Crystal & Case & Method & Remark & Result \\
\hline
a-Al$_2$O$_3$ with an OH site density of 7.2 sites/nm² & reaction OctPO3H2 → C8H18O3P* + H* (by O-H scission; OctPO3H2 = octylphosphonic acid), 2.22 nm² cell & r2SCAN+rVV10 & this method missed its lab check on barriers; includes a surface proton's move; one patch of a glass that a learned potential made; other bonds change too; the slab has a lower form & E$_{TS}$ − E$_{IS}$, with the adsorbed state as initial state (IS) 0.68 eV \\
a-SiO$_2$ with 4.1 F atoms/nm² & etch step (*O)SiF3 + HF(g) → *OH + SiF4(g) (HF breaking the last Si-O back bond; once the site has reacted with 1 HF), at the Si that starts bonded to F at 1.56, F at 1.57, F at 1.57 and O at 1.61 Å, whose 1.61 Å bond breaks, 1.45 nm² cell & rev-vdW-DF2//r2SCAN+rVV10 & r2SCAN+rVV10 missed its lab check on barriers; one patch of a glass that a learned potential made; one site of one small amorphous model; the surface is metastable, as it has a lower form & E(TS) − E(adsorbed reactants) 0.94 eV; barrier height relative to the separated reactants 0.74 eV; reverse barrier from the adsorbed products 1.18 eV \\
otherwise H-covered Si(001)-2×1 & reaction GeH3* + H* → GeH2* + H2(g) (elimination from an adsorbed fragment; the group's H leaves with the other site's H) at the two atoms of one dimer (Ge-GeH3 and Ge-H), 2.36 nm² cell & HSE06-D3(BJ)//r2SCAN+rVV10 with a ωB97M-V cluster correction & not checked against measurements; may be too high, as the path was followed without spin & E$_{act}$ 2.41 eV \\
ZrSiO$_4$ in the amorphous state & reaction Si-O + H2O → Si-OH + H-O of one molecule with one Si-O bond, at one 1.58 Å bond picked as typical, with the attacked Si bonded to 4 O, and the leaving O to 1 Si and 1 Zr at an angle of 140° to the bond & r2SCAN on r2SCAN+rVV10 geometries & barely checked against measurements; a learned potential made the glass; other bonds change too; probably about 0.2 eV too low, to judge by coupled cluster on molecules; the search is unsure in glasses with a metal; includes the molecule's move from another atom, where it may react more easily; the attacked bond doesn't fully break & activation energy relative to the molecule's lowest-energy state next to the bond 2.14 eV \\
otherwise clean GaN(11-20) & reaction H2(g) + Cl* → H* + HCl(g) (exchange with a surface group; the molecule's H atom bonds to the surface group's Cl atom, and the rest of the molecule stays on the surface) at a surface Ga atom, a neighbouring N bears H, 1.14 nm² cell & RPBE//r2SCAN+rVV10 & not checked against measurements; the saddle covers only part of the step & surface reaction barrier from the adsorbed reactant, E$_{act}$ 1.11 eV; transition state energy with respect to the isolated reactants 1.19 eV; reverse reaction barrier measured from an intermediate 0.71 eV; maximum uphill energy along the full pathway through desorption, from any state to any later one 1.19 eV \\
4H-SiC(000$\bar{1}$) with bilayer-height steps and H termination away from the reaction site & reaction BH3(g) → BH2* + H* (dissociative adsorption; BH2 goes to the C atom and H to the Si atom) at an atom of a step's edge and a top atom bonded to it (bare Si and bare C), 2.62 nm² cell & ωB97M-V//r2SCAN+rVV10 & r2SCAN+rVV10 missed its lab check on barriers & surface reaction barrier from the adsorbed reactant, E$_{act}$ 0.05 eV; transition state energy with respect to the isolated reactants -1.98 eV; reverse activation energy 1.44 eV \\
beta-Si$_3$N$_4$ (0001) surface, 6.0 NH$_2$/nm² + 6.0 NH/nm² & reaction N-H* + SiMe3(NMe2) → N-SiMe3* + HNMe2 (first ligand exchange), 1.50 nm² cell & HSE06-D3(BJ)//r2SCAN+rVV10 & r2SCAN+rVV10 missed its lab check on barriers & surface reaction barrier from the adsorbed reactant, E$_{act}$ 1.61 eV; transition state energy with respect to the isolated reactants 1.02 eV; reverse barrier from the adsorbed products 1.90 eV; maximum uphill energy along the full pathway through desorption, from any state to any later one 1.61 eV \\
bare TiN(100) & reaction [C2H3O2]* + Ru(dmbd)(CO)3 → [C2H3O2]Ru(dmbd)(CO)2* + CO (Ru(dmbd)(CO)3 = tricarbonyl(2,3-dimethylbutadiene)ruthenium) at a full inhibitor layer of acetic acid (bound by AcOH → C2H3O2* + ½ H2; 5.6 per nm²), 1.78 nm² cell & optB88-vdW//r2SCAN+rVV10 & not checked against measurements; from a constrained structure, not a true saddle; its electronic state is in doubt & E$_{TS}$ − E$_{IS}$, with the adsorbed state as initial state (IS) 4.25 eV \\
Si(100)-(2×1), with one Cl on each dimer atom & etch step (*Ge)2(*GeCl)SiCl + HCl(g) → (*Ge)(*GeCl)SiCl2 + *GeH (HCl breaking the Si-Ge back bond; Ge in place of three of the site's Si neighbours), 1.18 nm² cell & r2SCAN+rVV10 & this method missed its lab check on barriers; a higher saddle may lie on the way & E(TS) − E(adsorbed reactants) 1.75 eV; barrier height relative to the separated reactants 1.56 eV; reverse activation energy 1.34 eV; overall reaction barrier, taken as the greatest climb from any state to one after it 1.75 eV \\
bare anatase TiO$_2$(101) slab & etch step COF2(g) → COF (on 1 O and 1 Ti) + F (on 1 Ti) (COF2 breaking its C-F bond), 1.16 nm² cell & rev-vdW-DF2//r2SCAN+rVV10 & not checked against measurements; the path starts from an adduct; the saddle covers only a later part of the step & E(TS) − E(adsorbed reactants) 0.29 eV; barrier height relative to the separated reactants -0.23 eV; overall reaction barrier, taken as the greatest climb from any state to one after it 0.29 eV \\
amorphous WO$_3$ with an OH density of 4.1 nm⁻², as a model of native W oxide & reaction Hf(OtBu)4 → Hf(OtBu)3* + OtBu* (Hf(OtBu)4 = tetrakis(tert-butoxo)hafnium), 1.46 nm² cell & optB88-vdW//r2SCAN+rVV10 & r2SCAN+rVV10 missed its lab check on barriers; a higher saddle may lie on the way; one patch of a glass that a learned potential made & E$_{TS}$ − E$_{IS}$, with the adsorbed state as initial state (IS) 0.11 eV; TS energy relative to separated reactants -1.65 eV \\
Y$_2$Si$_2$O$_7$ in the amorphous state & reaction Si-O + H2O → Si-OH + H-O of one molecule with one Si-O bond, at one 1.64 Å bond picked as typical, with the attacked Si bonded to 4 O, and the leaving O to 1 Si and 2 Y at angles of 97° and 124° to the bond & rev-vdW-DF2 on r2SCAN+rVV10 geometries & barely checked against measurements; a learned potential made the glass; other bonds change too; probably about 0.2 eV too low, to judge by coupled cluster on molecules; the search is unsure in glasses with a metal; the highest of 2 saddles; includes the molecule's move from another atom, where it may react more easily; a higher saddle may lie on the way & activation energy relative to the molecule's lowest-energy state next to the bond 1.41 eV \\
otherwise clean InP(001)-2×4 with mixed dimers & reaction AsH3(g) + Cl* → AsH2* + HCl(g) (exchange with a surface group; the molecule's H atom bonds to the surface group's Cl atom, and the rest of the molecule stays on the surface) at a surface In atom, a neighbouring P bears H, 2.77 nm² cell & r2SCAN+rVV10 & not checked against measurements; the barrier may be largely the molecule's release from another site & surface reaction barrier from the adsorbed reactant, E$_{act}$ 0.91 eV; transition state energy with respect to the isolated reactants 0.40 eV; reverse barrier from the adsorbed products 0.01 eV; maximum uphill energy along the full pathway through desorption, from any state to any later one 1.26 eV \\
otherwise H-saturated Ge(110) & reaction Si2H5* → SiH* + SiH4(g) (elimination from an adsorbed fragment; the group's SiH3 leaves with one of its own H atoms) at two bonded surface atoms (Ge-Si2H5 and Ge-H), 1.36 nm² cell & ωB97M-V//r2SCAN+rVV10 & not checked against measurements & E$_{act}$ 1.83 eV; reverse barrier from the adsorbed products -0.04 eV; maximum uphill energy along the full pathway through desorption, from any state to any later one 2.17 eV \\
Re(0001) with 1.0×10¹⁴ cm⁻² Cl adsorbed on the terrace & etch step *ReCl3 + *Cl → ReCl4(g) (the Re is an adatom, and takes Cl from the terrace), 1.05 nm² cell & RPBE//r2SCAN+rVV10 & not checked against measurements; a higher saddle may lie on the way & E$_{act}$ 0.76 eV; reverse barrier from the adsorbed products 0.08 eV \\
clean Mo(110) & reaction Hf(NEtMe)4 → C12H31HfN4* + H* (by C-H scission; Hf(NEtMe)4 = tetrakis(ethylmethylamido)hafnium), 1.12 nm² cell & rev-vdW-DF2//r2SCAN+rVV10 & r2SCAN+rVV10 missed its lab check on barriers; crowded by its periodic images & E$_{TS}$ − E$_{IS}$, with the adsorbed state as initial state (IS) 0.45 eV; TS energy relative to separated reactants -2.73 eV \\
otherwise clean GaN(10-10), with one Al atom in the nearest like top site that isn't bonded to the site & reaction H* + H* → H2(g) (recombinative desorption) at two bonded surface atoms (Ga-H and N-H), 1.32 nm² cell & r2SCAN+rVV10 & this method missed its lab check on barriers & E$_{act}$ 2.48 eV; reverse barrier from the adsorbed products 0.70 eV \\
bare Cu2O(111) & ligand transfer O* + Hacac → O-H* + acac*, which hands acac to a top Cu atom (originally bonded to 1 O), 1.24 nm² cell & rev-vdW-DF2//r2SCAN+rVV10 & not checked against measurements & forward activation barrier starting from the adsorbed reactant 0.07 eV; TS energy relative to separated reactants -1.18 eV; reverse activation energy -0.01 eV \\
adsorbate-free Si$_{0.75}$Ge$_{0.25}$(001)-(2×1) with its in-plane lattice constrained to that of Si (−1.0%) & reaction PH3(g) → PH2* + H* (dissociative adsorption; PH2 goes to the Si atom and H to the Ge atom) at the two atoms of one dimer (bare Si and bare Ge), 2.36 nm² cell & r2SCAN+rVV10 & this method missed its lab check on barriers; one random arrangement of the alloy & surface reaction barrier from the adsorbed reactant, E$_{act}$ 0.88 eV; transition state energy with respect to the isolated reactants -0.43 eV; reverse activation energy 1.47 eV \\
W(110) with a (2×1) overlayer of 0.5 ML O in threefold hollow sites & reaction MoF6 → MoF5* + F*, 1.13 nm² cell & optB88-vdW//r2SCAN+rVV10 & r2SCAN+rVV10 missed its lab check on barriers; includes a rearrangement of the surface & E$_{TS}$ − E$_{IS}$, with the adsorbed state as initial state (IS) 0.11 eV \\
pristine monoclinic HfO$_2$($\bar{1}$11) & etch step CH3F(g) → CH3 (on 1 O) + F (on 1 Hf) (CH3F breaking its C-F bond), 1.31 nm² cell & r2SCAN+rVV10 & not checked against measurements & forward activation barrier starting from the adsorbed reactant 1.44 eV; TS energy relative to separated reactants 0.64 eV; reverse activation energy 2.71 eV \\
Al$_2$SiO$_5$ in the amorphous state & reaction Si-O + NH3 → Si-NH2 + H-O of one molecule with one Si-O bond, at one 1.57 Å bond picked for a low transition state, with the attacked Si bonded to 4 O, and the leaving O to 1 Si and 1 Al at an angle of 147° to the bond & rev-vdW-DF2 on r2SCAN+rVV10 geometries & barely checked against measurements; a learned potential made the glass; other bonds change too; probably about 0.2 eV too low, to judge by coupled cluster on molecules; the search is unsure in glasses with a metal; includes the molecule's move from another atom, where it may react more easily; the attacked bond doesn't fully break & activation energy relative to the molecule's lowest-energy state next to the bond 1.40 eV \\
clean (110) surface of InAs & reaction Si (adatom) + In (top layer) → Si (top layer) + In (adatom) (an adatom's exchange into the top layer), 1.57 nm² cell & rev-vdW-DF2//r2SCAN+rVV10 & not checked against measurements & E$_{act}$ 0.30 eV; reverse activation energy 1.59 eV \\
hydroxylated m-ZrO$_2$($\bar{1}$11) with 4.5 × 10¹⁴ bridging OH/cm² & reaction Mo(MeCp)(CO)2(NO) → Mo(MeCp)(CO)(NO)* + CO (Mo(MeCp)(CO)2(NO) = dicarbonyl(methylcyclopentadienyl)(nitrosyl)molybdenum), 1.33 nm² cell & r2SCAN+rVV10 & this method missed its lab check on barriers; a lower path may exist & E$_{TS}$ − E$_{IS}$, with the adsorbed state as initial state (IS) 0.96 eV; TS energy relative to separated reactants -0.12 eV \\
bare MgO(100) & ligand transfer O* + SOCl2 → O-SOCl* + Cl*, which hands Cl to a top Mg atom (originally bonded to 5 O), 1.41 nm² cell & HSE06-D3(BJ)//r2SCAN+rVV10 & not checked against measurements; a lower path may exist; its electronic state is in doubt; the ligand ends on another atom; the saddle may be that of another motion & forward activation barrier starting from the adsorbed reactant 0.83 eV; TS energy relative to separated reactants 0.24 eV; reverse barrier (from the adsorbed state) 2.35 eV; overall activation barrier (maximum energy increase from any state to a subsequent one) 0.83 eV \\
clean Cu(111) & reaction OctPO3H2 → C8H18O3P* + H* (by O-H scission; OctPO3H2 = octylphosphonic acid), 1.48 nm² cell & optB88-vdW//r2SCAN+rVV10 & r2SCAN+rVV10 missed its lab check on barriers; crowded by its periodic images & E$_{TS}$ − E$_{IS}$, with the adsorbed state as initial state (IS) 0.79 eV; TS energy relative to separated reactants -0.90 eV \\
borophosphosilicate glass with three B and two P to 14 Si (modelled as Si28B6P4O75) & reaction B-O + HCl → B-Cl + H-O of one molecule with one B-O bond, at the bond with the lowest transition state found & r2SCAN+rVV10 & barely checked against measurements; the glass is a bond-switching model; probably about 0.2 eV too low, to judge by coupled cluster on molecules; the attacked bond doesn't fully break & activation energy relative to the molecule's lowest-energy state next to the bond 0.95 eV \\